Calculated properties

optB88-vdW//rev-vdW-DF2 run on reaction Ti(N(CH3)2)2Cl* → Ti(N(CH3)2)Cl* + N(CH3)2* on Si-terminated C49-TiSi2(021) (axes a < c < b) (remark: this method puts whole depositions too far uphill) finished: ΔEr (each adsorbed species calculated separately) = -0.48 eV
optB88-vdW//rev-vdW-DF2 run on the reaction Ir(CH3NC(CH2)NCH3)(CO)2* → Ir(CO)2* + CH3NC(CH2)NCH3* on Si-terminated IrSi(011) (axes b < a < c) (remark: this method puts whole depositions too far uphill) finished: ΔEr (each adsorbed species calculated separately) = -0.37 eV